{"formula": "Sn4CuAg3La2", "sg": "P-4m2, no. 115", "xc": "r²SCAN", "D(E) averaged from about 0.4 eV below to about 0.4 eV above E_F [states/eV per atom]": 0.369}